Computed values

Calculations on MnCoNi2 in Pmmm (+0.5% uniaxial strain along [100]) with DFT (PBEsol) yield a magnetic moment of 0.0 μB per atom.

Calculations on NiPt3Pd2Au2 in Fmm2 (+1.5% biaxial strain in the (010) plane) with EAM (force field) yield an average volume per atom of 15 A^3/atom.

With vdW-DF-cx, we obtain for tetragonal WSiC₂ in P-4m2, no. 115 a formation energy from the elements of 0.4 eV per atom.

Calculations on monoclinic In₂Al₃P₂As₃ in Cm, no. 8 (under uniaxial strain of +1.6% in the [001] direction) with PET-OMAD-S (machine-learned potential) yield an average volume per atom of 24 A^3/atom.

With DFT (PBEsol), we obtain for tetragonal CsNa₂CuSe₂ in P4mm, no. 99 an average volume per atom of 30 A^3/atom.

Calculations on an isolated sheet of WS₂ with DFT (r2SCAN) yield an electron affinity of 4.0 eV.

With DFT-LDA, we obtain for Ni2InSb in Fm-3m a DOS near E_F (about ±0.2 eV) of 0.533 states/eV per atom and an average v_F of 4.832 10⁵ m/s.

With SCAN, we obtain for tetragonal HgMnTe₂ in P-4m2, no. 115 ((001) biaxial strain, ε = +1.5%) a maximum site-projected spin moment of 4.213 μ_B.